First-principles data

Formula	Symmetry	System	Theory	Remark	Formation energy with Fermi level at valence band top (charge +1) [eV]	Formation energy with Fermi level at valence band top (charge 0) [eV]	Formation energy with Fermi level at valence band top (charge -1) [eV]	Formation energy with Fermi level at valence band top (charge -2) [eV]	Formation energy with Fermi level in mid gap [eV]
lead zirconate titanate 50/50 (Pb₂ZrTiO₆)	#160	Fe_Zr center, at the chemical-potential limit giving the lowest formation energy, Δμ(Fe) = -2.59 eV, Δμ(Zr) = -9.04 eV (elemental references)	r2SCAN with HSE06 band edges	not checked against measurements	-0.34	0.67	1.60	4.27	-0.34